{"compound": "Ca2Pd2Ge", "space_group": "Fdd2", "method": "DFT (r2SCAN)", "total solar absorptance of a smooth, flat surface [%]": 43, "−ε′/ε″ (633 nm)": 0.36, "R at 633 nm [%]": 59, "light transmittance τv of a layer of thickness 10 nm under daylight illumination [%]": 36, "reflectance difference between polarizations at 633 nm [points]": 21, "Ep,mid/Ep,max of the three principal plasma energies": 0.83}
{"compound": "Mg5InGa", "space_group": "C2/m", "method": "DFT (r2SCAN)", "total solar absorptance of a smooth, flat surface [%]": 26, "−ε′/ε″ (250 nm)": 3.37, "R at 250 nm [%]": 82, "light transmittance τv of a layer of thickness 10 nm under daylight illumination [%]": 12, "reflectance difference between polarizations at 250 nm [points]": 1, "Ep,mid/Ep,max of the three principal plasma energies": 0.91}
{"compound": "Th3Si2", "space_group": "P4/mbm", "method": "DFT (r2SCAN)", "total solar absorptance of a smooth, flat surface [%]": 36, "−ε′/ε″ (633 nm)": 0.33, "R at 633 nm [%]": 65, "reflectance difference between polarizations at 633 nm [points]": 1, "Ep,mid/Ep,max of the three principal plasma energies": 1}
{"compound": "CaIrB", "space_group": "Cmce", "method": "DFT (r2SCAN)", "total solar absorptance of a smooth, flat surface [%]": 49, "−ε′/ε″ (633 nm)": 0.00, "R at 633 nm [%]": 44, "light transmittance τv of a layer of thickness 10 nm under daylight illumination [%]": 35, "reflectance difference between polarizations at 633 nm [points]": 28, "Ep,mid/Ep,max of the three principal plasma energies": 0.96}
{"compound": "FeSi-type PdAl", "method": "DFT (r2SCAN)", "total solar absorptance of a smooth, flat surface [%]": 43, "−ε′/ε″ (633 nm)": 0.21, "R at 633 nm [%]": 56, "light transmittance τv of a layer of thickness 10 nm under daylight illumination [%]": 35}
{"compound": "Au3GaSb2", "space_group": "P-62m", "method": "r2SCAN+rVV10", "total solar absorptance of a smooth, flat surface [%]": 25, "−ε′/ε″ (633 nm)": 0.70, "R at 633 nm [%]": 72, "light transmittance τv of a layer of thickness 10 nm under daylight illumination [%]": 19, "reflectance difference between polarizations at 633 nm [points]": 1, "average interband ε2 from 800 to 2500 nm": 66.8}
{"compound": "MgAuAl", "space_group": "Pnma", "method": "DFT (r2SCAN)", "total solar absorptance of a smooth, flat surface [%]": 28, "−ε′/ε″ (300 nm)": 1.21, "R at 300 nm [%]": 67, "light transmittance τv of a layer of thickness 10 nm under daylight illumination [%]": 27}
{"compound": "Pd2Te4Se3", "space_group": "P3m1", "method": "r2SCAN+rVV10", "total solar absorptance of a smooth, flat surface [%]": 30, "−ε′/ε″ (633 nm)": 0.57, "R at 633 nm [%]": 71, "light transmittance τv of a layer of thickness 10 nm under daylight illumination [%]": 16, "reflectance difference between polarizations at 633 nm [points]": 0, "average interband ε2 from 800 to 2500 nm": 62.5}
{"compound": "SrAl4", "space_group": "I4/mmm", "method": "DFT (r2SCAN)", "total solar absorptance of a smooth, flat surface [%]": 40, "−ε′/ε″ (633 nm)": 0.00, "R at 633 nm [%]": 59, "light transmittance τv of a layer of thickness 10 nm under daylight illumination [%]": 13}
{"compound": "MoRhB", "space_group": "Pnma", "method": "DFT (r2SCAN)", "total solar absorptance of a smooth, flat surface [%]": 39, "−ε′/ε″ (250 nm)": 0.14, "R at 250 nm [%]": 49, "light transmittance τv of a layer of thickness 10 nm under daylight illumination [%]": 11, "reflectance difference between polarizations at 250 nm [points]": 9, "Ep,mid/Ep,max of the three principal plasma energies": 0.99}
{"compound": "Ni2AlSi3", "space_group": "C222_1", "method": "DFT (r2SCAN)", "total solar absorptance of a smooth, flat surface [%]": 48, "−ε′/ε″ (532 nm)": 0.00, "R at 532 nm [%]": 48, "light transmittance τv of a layer of thickness 10 nm under daylight illumination [%]": 24, "reflectance difference between polarizations at 532 nm [points]": 1}
{"compound": "YPt", "space_group": "Pm-3m", "method": "DFT (r2SCAN)", "total solar absorptance of a smooth, flat surface [%]": 38, "−ε′/ε″ (633 nm)": 0.31, "R at 633 nm [%]": 52, "light transmittance τv of a layer of thickness 10 nm under daylight illumination [%]": 42}
{"compound": "YCu2Si2", "space_group": "I4/mmm", "method": "DFT (r2SCAN)", "total solar absorptance of a smooth, flat surface [%]": 46, "light transmittance τv of a layer of thickness 200 nm under daylight illumination [%]": 0.0, "Ep,mid/Ep,max of the three principal plasma energies": 1}
{"compound": "Ca2Hg", "space_group": "Pnma", "method": "DFT (r2SCAN)", "total solar absorptance of a smooth, flat surface [%]": 34, "−ε′/ε″ (555 nm)": 0.87, "R at 555 nm [%]": 67, "light transmittance τv of a layer of thickness 10 nm under daylight illumination [%]": 41, "reflectance difference between polarizations at 555 nm [points]": 2}
{"compound": "LiInGa", "space_group": "Pnma", "method": "DFT (r2SCAN)", "total solar absorptance of a smooth, flat surface [%]": 35, "−ε′/ε″ (350 nm)": 1.10, "R at 350 nm [%]": 69, "light transmittance τv of a layer of thickness 10 nm under daylight illumination [%]": 16, "reflectance difference between polarizations at 350 nm [points]": 13, "Ep,mid/Ep,max of the three principal plasma energies": 0.97}
{"compound": "Ta2Te3", "space_group": "C2/m", "method": "DFT (r2SCAN)", "total solar absorptance of a smooth, flat surface [%]": 60, "−ε′/ε″ (633 nm)": 0.00, "R at 633 nm [%]": 41, "light transmittance τv of a layer of thickness 10 nm under daylight illumination [%]": 36}
{"compound": "Mg2In", "space_group": "Pnma", "method": "DFT (r2SCAN)", "total solar absorptance of a smooth, flat surface [%]": 15, "−ε′/ε″ (250 nm)": 4.85, "R at 250 nm [%]": 86, "light transmittance τv of a layer of thickness 10 nm under daylight illumination [%]": 17, "reflectance difference between polarizations at 250 nm [points]": 1}
{"compound": "Cs2Au3Hg", "space_group": "Pmma", "method": "r2SCAN+rVV10", "total solar absorptance of a smooth, flat surface [%]": 58, "−ε′/ε″ (1064 nm)": 0.00, "R at 1064 nm [%]": 36, "light transmittance τv of a layer of thickness 10 nm under daylight illumination [%]": 34, "reflectance difference between polarizations at 1064 nm [points]": 8}
{"compound": "SrBiAs", "space_group": "P2_1/m", "method": "DFT (r2SCAN)", "total solar absorptance of a smooth, flat surface [%]": 41, "−ε′/ε″ (633 nm)": 1.18, "R at 633 nm [%]": 63, "light transmittance τv of a layer of thickness 10 nm under daylight illumination [%]": 61}
{"compound": "MgRh6Ir", "space_group": "Fm-3m", "method": "DFT (r2SCAN)", "total solar absorptance of a smooth, flat surface [%]": 18, "−ε′/ε″ (633 nm)": 1.34, "R at 633 nm [%]": 83, "light transmittance τv of a layer of thickness 10 nm under daylight illumination [%]": 14, "reflectance difference between polarizations at 633 nm [points]": 0, "Ep,mid/Ep,max of the three principal plasma energies": 1}
{"compound": "Ba7In2SbN2", "space_group": "Cmmm", "method": "r2SCAN+rVV10", "total solar absorptance of a smooth, flat surface [%]": 60, "−ε′/ε″ (633 nm)": 0.00, "R at 633 nm [%]": 41, "light transmittance τv of a layer of thickness 10 nm under daylight illumination [%]": 32, "reflectance difference between polarizations at 633 nm [points]": 14}
{"compound": "PtAlGe", "space_group": "F-43m", "method": "DFT (r2SCAN)", "total solar absorptance of a smooth, flat surface [%]": 37, "−ε′/ε″ (633 nm)": 0.54, "R at 633 nm [%]": 53, "light transmittance τv of a layer of thickness 10 nm under daylight illumination [%]": 45}
{"compound": "rutile iridium oxide", "method": "DFT (r2SCAN)", "total solar absorptance of a smooth, flat surface [%]": 61, "−ε′/ε″ (633 nm)": 0.00, "R at 633 nm [%]": 21, "light transmittance τv of a layer of thickness 10 nm under daylight illumination [%]": 79}
{"compound": "Nb3GeC", "space_group": "Cmcm", "method": "DFT (r2SCAN)", "total solar absorptance of a smooth, flat surface [%]": 42, "−ε′/ε″ (633 nm)": 0.00, "R at 633 nm [%]": 56, "light transmittance τv of a layer of thickness 10 nm under daylight illumination [%]": 21, "reflectance difference between polarizations at 633 nm [points]": 5, "Ep,mid/Ep,max of the three principal plasma energies": 0.63}